Relaxed structures from a DFT study of a regular Si-O bond near the interface of SiO2 on Si(001)

They can include metastable forms and reference structures, such as a clean host or a free molecule. Learned potentials proposed many of the starting structures, and made any amorphous part.

A reaction's end (H8O86Si166), relaxed in r2SCAN:
260
Lattice="12.1738 0 0 0 12.1738 0 -0.3008 0.1299 29.8115" pbc="T T T"
O 0.977 8.326 -0.003
O 5.979 6.07 0.099
Si 9.365 11.249 0.115
O 3.814 1.386 0.214
Si 2.472 8.948 0.404
Si 2.264 0.924 0.541
O 10.422 10.086 0.478
Si 4.49 5.553 0.635
Si 11.736 7.678 0.627
Si 7.12 10.565 0.628
Si 5.293 1.919 0.701
Si 11.913 3.907 0.729
Si 7.468 6.618 0.667
Si 9.566 3.282 0.89
O 9.886 0.301 1.018
Si 2.327 10.98 1.679
Si 3.524 7.338 1.825
Si 6.117 0.077 1.925
Si 7.209 8.587 1.93
Si 10.914 9.429 1.922
Si 1.118 2.433 1.95
Si 8.418 4.965 2.03
Si 12.107 5.867 1.978
Si 4.824 3.736 2.069
Si 9.665 1.395 2.22
Si 4.176 11.558 3.146
Si 5.331 8.008 3.24
Si 0.519 10.416 3.162
Si 2.922 3.14 3.315
Si 1.768 6.639 3.257
Si 9.045 9.091 3.329
Si 7.808 0.688 3.434
Si 6.647 4.284 3.407
Si 10.252 5.554 3.382
Si 11.584 1.782 3.45
Si 1.127 8.547 4.54
Si 3.547 1.218 4.561
Si 5.995 6.177 4.641
Si 4.754 9.802 4.628
Si 10.877 3.679 4.692
Si 2.365 4.916 4.722
Si 8.444 10.959 4.668
Si -0.047 12.107 4.721
Si 7.205 2.481 4.787
Si 9.654 7.341 4.758
Si 1.78 0.607 6.017
Si 5.332 1.832 6.02
Si 0.521 4.304 6.046
Si 4.203 5.527 6.037
Si 11.524 7.969 6.017
Si 2.931 9.153 5.971
Si 6.597 10.366 6.011
Si 10.262 11.554 6.046
Si 9.065 3.071 6.077
Si 7.802 6.734 6.058
Si 9.668 1.227 7.396
Si 1.14 2.452 7.367
Si 4.774 3.674 7.38
Si 8.428 4.901 7.413
Si -0.073 6.134 7.39
Si 3.566 7.351 7.377
Si 7.204 8.557 7.409
Si 10.878 9.752 7.418
Si 2.357 10.963 7.38
Si 5.985 12.192 7.378
Si 7.821 0.635 8.733
Si 11.492 1.855 8.743
Si 2.953 3.076 8.738
Si 10.27 5.521 8.748
Si 1.753 6.722 8.747
Si 4.171 11.569 8.746
Si 6.598 4.269 8.756
Si 5.386 7.935 8.766
Si 9.042 9.14 8.772
Si 0.529 10.39 8.758
Si -0.08 0.05 10.116
Si 3.558 1.243 10.089
Si 7.23 2.456 10.112
Si 10.895 3.692 10.104
Si 2.368 4.894 10.113
Si 5.981 6.089 10.131
Si 9.634 7.301 10.137
Si 1.122 8.544 10.092
Si 4.78 9.761 10.117
Si 8.432 10.993 10.1
Si 5.386 1.844 11.444
Si 2.944 9.132 11.445
Si 1.742 0.657 11.479
Si 9.06 3.103 11.463
Si 0.563 4.274 11.475
Si 4.166 5.488 11.521
Si 7.808 6.672 11.507
Si 11.478 7.922 11.459
Si 6.606 10.39 11.46
Si 10.254 11.62 11.457
Si 9.678 1.298 12.816
Si -0.04 6.098 12.816
Si 7.181 8.541 12.787
Si 10.83 9.761 12.772
Si 2.323 10.957 12.767
Si 5.988 12.219 12.821
Si 1.186 2.479 12.892
Si 4.806 3.632 12.855
Si 8.436 4.859 12.92
Si 3.526 7.338 12.856
Si 7.821 0.752 14.146
Si 8.986 9.185 14.117
Si 0.495 10.324 14.099
Si 4.132 11.549 14.125
Si 11.495 1.896 14.209
Si 10.343 5.511 14.189
Si 5.369 7.966 14.168
Si 3.048 3.006 14.292
Si 6.576 4.214 14.293
Si 1.731 6.691 14.257
Si 8.368 11.069 15.405
Si -0.105 12.155 15.432
Si 5.977 6.158 15.502
Si 9.707 7.396 15.453
Si 4.756 9.774 15.539
Si 3.589 1.091 15.63
Si 10.917 3.706 15.627
Si 2.503 4.886 15.61
Si 1.043 8.542 15.567
Si 7.144 2.37 15.761
Si 7.945 6.556 16.678
Si 6.446 10.897 16.738
Si 10.262 11.437 16.718
Si 1.774 0.107 16.82
Si 2.821 9.352 16.828
Si 8.9 3.517 16.894
Si 0.663 4.334 16.918
Si 11.241 8.463 16.896
Si 5.528 1.022 17.016
Si 4.304 5.572 17.028
O 8.292 5.022 17.127
O 10.713 9.957 17.259
O 2.308 10.819 17.333
O 0.39 5.8 17.579
H 4.798 4.351 17.733
H 10.001 0.147 17.886
O 7.86 7.518 17.992
O 6.957 10.066 18.067
O 1.288 0.784 18.22
O 0.978 3.366 18.197
O 3.071 8.427 18.173
O 9.261 3.083 18.437
O 11.342 7.852 18.41
Si 4.149 7.305 18.662
Si 11.71 6.347 18.836
Si 7.051 8.639 18.818
Si 1.579 2.133 19.046
O 10.373 5.465 18.976
O 5.54 8.086 18.978
Si 4.549 1.366 19.201
O 3.19 2.295 19.203
Si 9.683 4.145 19.599
O 4.109 12.071 19.781
H 6.923 11.71 19.952
O 3.721 6.718 20.141
H 6.237 11.501 20.126
O 5.598 2.093 20.204
O 0.424 6.313 20.166
O 7.84 8.856 20.207
O 8.404 4.63 20.431
O 0.809 2.006 20.466
O 10.78 3.442 20.52
H 2.04 10.965 20.735
O 6.083 5.736 20.802
O 8.01 1.456 21.079
H 2.42 7.942 21.074
Si 3.383 11.408 21.095
O 10.614 0.901 21.159
Si 11.561 2.224 21.206
O 8.816 11.134 21.201
Si 4.719 6.375 21.396
Si 6.552 2.008 21.508
Si 7.274 4.917 21.524
Si 8.146 9.702 21.553
Si 9.141 0.461 21.678
Si 0.554 6.929 21.651
O 1.726 8.036 21.735
O 4.242 10.155 21.666
O 6.722 3.506 22.102
O 11.335 7.627 22.058
O 3.325 0.371 22.248
O 5.071 7.735 22.184
O 4.025 5.264 22.339
O 6.745 9.843 22.337
O 9.188 8.973 22.526
O 5.867 1.059 22.641
O 0.816 5.667 22.63
Si 5.248 9.293 22.583
O 11.808 2.663 22.743
O 7.787 5.822 22.768
Si 4.347 1.143 23.226
O 3.929 2.698 23.177
O 9.976 4.552 23.209
Si 10.404 8.208 23.229
O 9.034 0.599 23.288
Si 3.901 4.244 23.59
Si 11.027 3.521 23.874
Si 8.963 5.632 23.866
O 9.763 7.009 24.12
Si 1.103 5.32 24.173
O 11.293 9.14 24.218
O 4.978 9.446 24.183
O 2.478 4.506 24.299
O 11.307 0.235 24.461
Si 9.869 0.956 24.614
O 4.266 0.464 24.702
O -0.072 4.355 24.746
O 5.068 4.521 24.686
O 10.146 2.535 24.799
O 1.171 6.69 25.011
O 1.715 11.995 24.967
O 4.808 7.062 25.123
O 8.386 5.095 25.267
Si 5.437 8.518 25.437
O 7.065 8.504 25.584
Si 0.234 12.156 25.604
Si 11.186 9.376 25.827
Si 3.1 12.284 25.771
O 9.078 0.454 25.907
Si 4.957 5.633 25.86
O 9.593 9.429 26.089
O -0.233 10.747 26.293
Si 1.131 7.385 26.468
O 2.267 8.538 26.502
O 0.323 1.317 26.562
O 11.87 8.133 26.628
Si 8.076 9.266 26.606
O 2.918 1.404 26.738
Si 7.75 5.074 26.745
O 3.323 11.016 26.744
O 3.688 5.26 26.768
O 6.291 5.766 26.751
O 7.461 10.754 26.807
O 4.828 8.982 26.87
O 7.442 3.556 27.189
Si 8.28 12.096 27.184
Si 3.335 9.486 27.257
Si 1.561 1.934 27.457
O 1.753 3.556 27.609
O 1.391 6.212 27.576
O 7.266 1.033 27.754
Si 2.482 5.012 27.805
O 8.741 5.868 27.757
O 8.169 8.465 28.006
Si 7.28 2.513 28.403
O 9.324 11.729 28.363
Si 8.742 7.151 28.782
O 3.034 9.378 28.847
O 1.27 1.219 28.884
H -0.158 4.274 29.131
O 5.89 2.607 29.244
H 6.035 10.481 29.194
O 8.561 2.789 29.344
O 3.159 5.159 29.272
O 10.272 7.426 29.315

A reaction's end (H8O86Si166), relaxed in r2SCAN:
260
Lattice="12.1738 0 0 0 12.1738 0 -0.3008 0.1299 29.8115" pbc="T T T"
O 0.978 8.328 0.002
O 5.98 6.073 0.1
Si 9.367 11.253 0.105
O 3.814 1.39 0.208
Si 2.473 8.95 0.406
Si 2.263 0.932 0.543
O 10.424 10.092 0.474
Si 4.492 5.559 0.642
Si 11.738 7.68 0.631
Si 7.123 10.567 0.623
Si 5.295 1.922 0.69
Si 11.916 3.909 0.731
Si 7.469 6.62 0.666
Si 9.567 3.286 0.888
O 9.885 0.308 1.006
Si 2.329 10.984 1.676
Si 3.527 7.343 1.83
Si 6.119 0.079 1.918
Si 7.211 8.59 1.928
Si 10.915 9.434 1.919
Si 1.121 2.437 1.956
Si 8.421 4.967 2.03
Si 12.11 5.869 1.98
Si 4.829 3.735 2.065
Si 9.667 1.396 2.214
Si 4.18 11.558 3.142
Si 5.335 8.008 3.242
Si 0.522 10.415 3.16
Si 2.928 3.14 3.316
Si 1.772 6.638 3.259
Si 9.047 9.09 3.327
Si 7.81 0.686 3.429
Si 11.585 1.78 3.449
Si 6.651 4.281 3.406
Si 10.255 5.552 3.383
Si 1.129 8.546 4.54
Si 3.551 1.216 4.559
Si 5.999 6.174 4.64
Si 4.757 9.802 4.627
Si 10.88 3.676 4.692
Si 2.37 4.914 4.723
Si 8.446 10.957 4.665
Si -0.044 12.105 4.72
Si 7.21 2.478 4.784
Si 9.657 7.339 4.757
Si 1.785 0.602 6.015
Si 5.337 1.827 6.018
Si 0.526 4.299 6.045
Si 4.208 5.523 6.038
Si 11.527 7.964 6.017
Si 2.934 9.15 5.97
Si 6.6 10.362 6.009
Si 10.265 11.549 6.043
Si 9.069 3.066 6.077
Si 7.806 6.729 6.058
Si 9.671 1.22 7.394
Si 1.146 2.446 7.365
Si 4.78 3.668 7.379
Si 8.432 4.895 7.412
Si -0.07 6.128 7.39
Si 3.569 7.347 7.376
Si 7.206 8.551 7.408
Si 10.881 9.747 7.416
Si 2.36 10.958 7.379
Si 5.988 12.187 7.376
Si 7.825 0.627 8.731
Si 11.497 1.843 8.739
Si 2.959 3.067 8.737
Si 10.274 5.512 8.748
Si 1.756 6.716 8.748
Si 4.175 11.562 8.745
Si 6.603 4.261 8.756
Si 5.389 7.928 8.766
Si 9.045 9.133 8.77
Si 0.533 10.382 8.756
Si 3.563 1.234 10.089
Si 7.234 2.445 10.112
Si 10.899 3.677 10.101
Si 2.374 4.885 10.111
Si 5.985 6.08 10.13
Si 9.639 7.293 10.135
Si 1.125 8.537 10.093
Si 4.784 9.753 10.117
Si 8.435 10.984 10.097
Si -0.075 12.213 10.116
Si 5.392 1.83 11.445
Si 2.948 9.123 11.447
Si 1.748 0.643 11.479
Si 9.065 3.087 11.462
Si 0.568 4.256 11.468
Si 4.171 5.475 11.521
Si 7.814 6.663 11.504
Si 11.481 7.914 11.46
Si 6.611 10.379 11.459
Si 10.256 11.611 11.454
Si 9.68 1.282 12.821
Si -0.037 6.079 12.803
Si 7.188 8.531 12.786
Si 10.831 9.756 12.772
Si 2.333 10.948 12.774
Si 5.996 12.205 12.824
Si 1.188 2.461 12.89
Si 4.806 3.616 12.856
Si 8.441 4.846 12.911
Si 3.533 7.327 12.853
Si 8.988 9.18 14.122
Si 0.497 10.32 14.096
Si 4.149 11.529 14.135
Si 7.825 0.732 14.157
Si 11.498 1.883 14.212
Si 10.346 5.496 14.177
Si 1.735 6.663 14.242
Si 5.375 7.958 14.166
Si 3.05 2.975 14.293
Si 6.583 4.202 14.284
Si 9.715 7.381 15.438
Si 8.37 11.055 15.431
Si -0.095 12.148 15.443
Si 5.982 6.144 15.492
Si 1.038 8.514 15.533
Si 3.602 1.065 15.646
Si 10.912 3.697 15.622
Si 2.501 4.855 15.601
Si 4.775 9.758 15.554
Si 7.145 2.361 15.757
Si 7.951 6.553 16.662
Si 10.275 11.421 16.727
Si 2.817 9.29 16.796
Si 6.455 10.893 16.787
Si 1.789 12.238 16.831
Si 8.892 3.513 16.89
Si 0.661 4.304 16.91
Si 11.252 8.442 16.882
Si 5.537 1.034 17.045
Si 4.32 5.501 17.006
O 8.288 5.02 17.122
O 10.731 9.937 17.25
O 2.273 10.747 17.313
O 0.409 5.758 17.603
H 4.832 4.266 17.672
H 10.023 0.123 17.903
O 7.889 7.539 17.962
O 3.039 8.292 18.098
O 6.968 10.086 18.141
O 0.964 3.295 18.158
O 1.366 0.725 18.258
O 9.236 3.082 18.437
O 11.362 7.831 18.394
Si 4.151 7.223 18.63
H 4.281 10.641 18.588
H 4.613 10.001 18.736
Si 11.71 6.327 18.836
Si 7.055 8.616 18.818
O 5.547 8.022 18.913
Si 1.589 2.107 19.05
O 10.361 5.461 18.963
O 3.193 2.33 19.231
Si 4.607 1.489 19.25
Si 9.667 4.147 19.592
O 4.314 12.24 19.983
O 3.726 6.693 20.129
O 5.645 2.303 20.199
O 0.401 6.298 20.182
O 7.813 8.789 20.232
O 8.398 4.641 20.437
O 0.789 1.986 20.454
O 10.768 3.436 20.5
H 2.145 11.074 20.614
O 6.078 5.735 20.823
H 2.415 7.923 21.045
O 10.576 0.891 21.125
O 7.976 1.473 21.084
O 8.713 11.149 21.106
Si 3.444 11.479 21.141
Si 11.535 2.208 21.184
Si 4.709 6.376 21.402
Si 6.549 2.082 21.529
Si 7.288 4.948 21.547
Si 8.126 9.701 21.535
Si 9.099 0.446 21.639
Si 0.545 6.934 21.657
O 1.736 8.021 21.721
O 4.23 10.177 21.696
O 11.341 7.664 22.06
O 6.773 3.547 22.185
O 5.046 7.748 22.174
O 6.736 9.839 22.337
O 3.272 0.364 22.352
O 4.008 5.28 22.355
O 9.214 9.048 22.514
O 5.822 1.108 22.614
O 0.789 5.677 22.648
Si 5.238 9.299 22.592
O 11.776 2.658 22.719
O 7.806 5.889 22.761
O 3.894 2.724 23.197
O 9.979 4.595 23.201
Si 10.412 8.256 23.227
O 9.035 0.522 23.258
Si 4.326 1.176 23.263
Si 3.879 4.269 23.612
Si 11 3.521 23.849
Si 8.973 5.678 23.864
O 9.765 7.059 24.119
Si 1.071 5.323 24.19
O 11.303 9.177 24.225
O 4.98 9.452 24.193
O 2.462 4.54 24.326
O 11.32 0.263 24.451
Si 9.857 0.937 24.578
O 4.287 0.511 24.748
O 10.084 2.53 24.735
O -0.09 4.327 24.74
O 5.053 4.53 24.703
O 1.116 6.691 25.032
O 1.725 12.023 24.988
O 4.812 7.069 25.126
O 8.39 5.131 25.26
Si 5.441 8.524 25.445
O 7.068 8.508 25.59
Si 0.237 12.188 25.607
Si 3.108 0.133 25.798
Si 11.187 9.409 25.835
O 9.08 0.44 25.883
Si 4.954 5.646 25.873
O 9.592 9.451 26.088
O -0.238 10.784 26.3
Si 1.119 7.405 26.48
O 2.268 8.546 26.492
O 0.318 1.352 26.563
O 11.869 8.171 26.647
Si 8.078 9.276 26.609
Si 7.755 5.09 26.739
O 2.916 1.419 26.772
O 3.685 5.288 26.786
O 6.293 5.776 26.758
O 7.455 10.761 26.809
O 3.329 11.026 26.756
O 4.828 8.986 26.876
O 7.453 3.569 27.178
Si 8.285 12.102 27.171
Si 3.334 9.492 27.258
Si 1.552 1.958 27.468
O 1.746 3.58 27.613
O 1.387 6.238 27.593
O 7.279 1.048 27.735
Si 2.476 5.034 27.817
O 8.748 5.879 27.754
O 8.178 8.475 28.009
Si 7.287 2.523 28.391
O 9.327 11.734 28.352
Si 8.746 7.158 28.784
O 3.031 9.376 28.846
O 1.253 1.243 28.894
H -0.155 4.275 29.134
O 5.894 2.609 29.232
H 6.035 10.478 29.191
O 8.563 2.8 29.338
O 3.151 5.169 29.285
O 10.275 7.428 29.319

A reaction's end (H8O86Si166), relaxed in r2SCAN:
260
Lattice="12.1738 0 0 0 12.1738 0 -0.3008 0.1299 29.8115" pbc="T T T"
O 0.973 8.308 0.004
O 5.979 6.052 0.103
Si 9.363 11.227 0.12
O 3.818 1.369 0.214
Si 2.468 8.929 0.409
Si 2.268 0.904 0.544
O 10.422 10.066 0.484
Si 4.49 5.534 0.64
Si 11.734 7.657 0.633
Si 7.119 10.545 0.633
Si 5.297 1.903 0.698
Si 11.915 3.887 0.733
Si 7.467 6.599 0.672
Si 9.567 3.264 0.894
O 9.884 0.283 1.019
Si 2.328 10.962 1.684
Si 3.524 7.32 1.828
Si 6.118 0.06 1.925
Si 7.208 8.568 1.935
Si 10.913 9.409 1.928
Si 1.121 2.414 1.952
Si 8.419 4.946 2.034
Si 12.107 5.847 1.983
Si 4.826 3.717 2.071
Si 9.666 1.376 2.222
Si 4.178 11.541 3.148
Si 5.33 7.989 3.244
Si 0.519 10.396 3.167
Si 2.924 3.121 3.317
Si 1.769 6.62 3.261
Si 9.044 9.072 3.333
Si 7.808 0.669 3.436
Si 6.648 4.265 3.41
Si 10.252 5.535 3.386
Si 11.586 1.763 3.452
Si 1.128 8.528 4.545
Si 3.548 1.2 4.564
Si 5.995 6.158 4.644
Si 4.755 9.784 4.631
Si 10.878 3.658 4.695
Si 2.367 4.897 4.724
Si 8.444 10.941 4.671
Si -0.046 12.089 4.725
Si 7.206 2.462 4.789
Si 9.655 7.322 4.761
Si 1.781 0.588 6.02
Si 5.333 1.814 6.023
Si 0.522 4.285 6.048
Si 4.204 5.509 6.041
Si 11.524 7.95 6.021
Si 2.932 9.136 5.974
Si 6.597 10.348 6.013
Si 10.262 11.536 6.049
Si 9.066 3.052 6.08
Si 7.803 6.715 6.06
Si 9.668 1.208 7.399
Si 1.142 2.433 7.37
Si 4.776 3.656 7.384
Si 8.428 4.882 7.414
Si -0.073 6.114 7.392
Si 3.568 7.333 7.38
Si 7.206 8.538 7.41
Si 10.879 9.734 7.42
Si 2.358 10.944 7.383
Si 5.986 12.174 7.381
Si 7.822 0.617 8.736
Si 11.493 1.836 8.745
Si 2.955 3.057 8.741
Si 10.269 5.501 8.749
Si 1.752 6.705 8.748
Si 4.172 11.552 8.749
Si 6.599 4.252 8.76
Si 5.39 7.917 8.768
Si 9.042 9.123 8.774
Si 0.53 10.372 8.759
Si 3.56 1.225 10.094
Si 7.23 2.438 10.116
Si 10.894 3.672 10.107
Si 2.369 4.878 10.112
Si 5.986 6.073 10.135
Si 9.635 7.283 10.137
Si 1.121 8.526 10.095
Si 4.786 9.743 10.117
Si 8.433 10.976 10.103
Si -0.078 12.205 10.118
Si 5.389 1.824 11.45
Si 2.948 9.113 11.441
Si 1.743 0.64 11.482
Si 9.059 3.082 11.468
Si 0.563 4.258 11.472
Si 4.167 5.473 11.519
Si 7.814 6.658 11.513
Si 11.475 7.903 11.461
Si 6.609 10.375 11.465
Si 10.256 11.605 11.458
Si 9.676 1.277 12.823
Si -0.039 6.079 12.815
Si 7.188 8.529 12.794
Si 10.828 9.745 12.771
Si 2.333 10.937 12.763
Si 5.994 12.202 12.832
Si 1.181 2.465 12.89
Si 4.803 3.618 12.852
Si 8.442 4.842 12.924
Si 3.529 7.323 12.854
Si 8.988 9.182 14.13
Si 0.504 10.296 14.084
Si 4.135 11.533 14.131
Si 7.828 0.728 14.166
Si 11.493 1.881 14.212
Si 10.352 5.487 14.195
Si 5.369 7.955 14.167
Si 3.042 2.994 14.285
Si 6.573 4.204 14.285
Si 1.734 6.673 14.254
Si 9.716 7.38 15.443
Si -0.089 12.128 15.403
Si 5.971 6.144 15.498
Si 4.766 9.759 15.547
Si 8.373 11.054 15.453
Si 3.579 1.085 15.623
Si 10.92 3.685 15.648
Si 2.499 4.869 15.609
Si 1.049 8.521 15.562
Si 7.142 2.37 15.754
Si 7.937 6.574 16.661
Si 10.305 11.419 16.717
Si 1.773 0.086 16.806
Si 2.826 9.335 16.823
Si 6.427 10.907 16.771
Si 8.881 3.534 16.895
Si 0.681 4.298 16.94
Si 11.25 8.436 16.893
Si 5.518 1.026 16.993
Si 4.299 5.553 17.026
O 8.288 5.047 17.141
O 10.743 9.936 17.257
O 2.322 10.805 17.326
O 0.386 5.755 17.607
H 4.79 4.33 17.731
H 10.126 0.145 17.883
O 7.838 7.605 17.924
O 1.264 0.751 18.204
O 1.054 3.337 18.21
O 3.06 8.407 18.169
O 6.868 10.138 18.172
O 9.216 3.084 18.439
O 11.34 7.821 18.405
H 7.978 0.861 18.702
Si 4.133 7.283 18.663
H 7.829 0.14 18.8
Si 7.017 8.66 18.823
Si 11.701 6.321 18.851
O 10.358 5.449 19.005
O 5.526 8.058 18.977
Si 1.59 2.072 19.06
Si 4.617 1.322 19.21
O 3.202 2.162 19.262
Si 9.658 4.127 19.611
O 4.342 11.997 19.814
O 3.699 6.703 20.142
O 5.65 2.102 20.191
O 0.416 6.304 20.181
O 7.824 8.815 20.211
O 0.785 1.953 20.461
O 10.757 3.388 20.498
O 8.386 4.61 20.455
H 2.138 10.995 20.584
O 6.061 5.727 20.793
H 2.404 7.943 21.104
O 8.666 11.163 21.121
Si 3.466 11.374 21.056
O 10.59 0.85 21.167
O 8.031 1.528 21.163
Si 11.536 2.177 21.196
Si 4.69 6.344 21.396
Si 6.548 2.035 21.537
Si 7.249 4.923 21.534
Si 8.111 9.7 21.536
Si 9.104 0.435 21.68
Si 0.535 6.918 21.668
O 4.206 10.082 21.689
O 1.714 8.014 21.772
O 6.673 3.532 22.136
O 11.315 7.627 22.055
O 3.347 0.335 22.209
O 5.043 7.683 22.216
O 3.994 5.221 22.323
O 6.72 9.793 22.34
O 9.215 9.053 22.502
O 5.86 1.065 22.647
O 0.774 5.651 22.646
Si 5.227 9.241 22.603
O 11.779 2.647 22.725
O 7.766 5.838 22.768
Si 4.332 1.119 23.216
O 3.887 2.666 23.176
O 9.966 4.574 23.199
Si 10.392 8.233 23.219
O 9.026 0.468 23.297
Si 3.87 4.214 23.586
Si 10.991 3.504 23.851
Si 8.948 5.648 23.859
O 9.721 7.043 24.1
Si 1.07 5.288 24.184
O 11.294 9.136 24.223
O 4.972 9.415 24.202
O 2.45 4.481 24.297
O 11.309 0.234 24.464
Si 9.852 0.914 24.602
O 4.25 0.434 24.688
O 10.077 2.509 24.734
O -0.103 4.311 24.745
O 5.039 4.494 24.678
O 1.141 6.652 25.03
O 1.704 11.974 24.971
O 4.802 7.034 25.133
O 8.386 5.101 25.263
Si 5.432 8.487 25.455
O 7.059 8.475 25.601
Si 0.227 12.144 25.612
Si 11.181 9.364 25.834
Si 3.093 12.259 25.769
O 9.085 0.435 25.918
Si 4.942 5.6 25.858
O 9.587 9.41 26.09
O -0.246 10.738 26.302
Si 1.119 7.362 26.479
O 2.261 8.509 26.504
O 0.319 1.305 26.569
O 11.864 8.121 26.637
Si 8.072 9.247 26.614
O 2.916 1.379 26.738
Si 7.748 5.056 26.74
O 6.277 5.724 26.749
O 3.319 10.989 26.738
O 3.673 5.235 26.768
O 7.456 10.735 26.808
O 4.821 8.951 26.886
O 7.461 3.533 27.181
Si 8.279 12.075 27.189
Si 3.327 9.461 27.26
Si 1.562 1.912 27.461
O 1.75 3.533 27.618
O 1.382 6.193 27.592
O 7.267 1.014 27.759
Si 2.474 4.991 27.813
O 8.731 5.857 27.756
O 8.171 8.454 28.018
Si 7.285 2.496 28.401
O 9.32 11.703 28.367
Si 8.739 7.135 28.788
O 3.023 9.362 28.849
O 1.273 1.193 28.887
H -0.159 4.256 29.135
O 5.893 2.595 29.241
H 6.035 10.46 29.198
O 8.563 2.774 29.346
O 3.159 5.14 29.277
O 10.269 7.404 29.321
